Computed values

Calculations on Ca2TeO5 (No. 14) with DFT (r2SCAN) yield a theoretical E_g^dir (with SOC) of 3.45 eV. With DFT (r2SCAN), we obtain for Cs3NpO4(OH)2·3H2O (No. 15) a theoretical E_g^dir (with SOC) of 1.56 eV. With r²SCAN+rVV10, we obtain for Ba2GeSb4S10 (No. 135) a theoretical E_g^dir (with SOC) of 1.40 eV. Calculations on Ba2AlSbO6 (No. 225) with DFT (r2SCAN) yield a theoretical E_g^dir (with SOC) of 2.30 eV.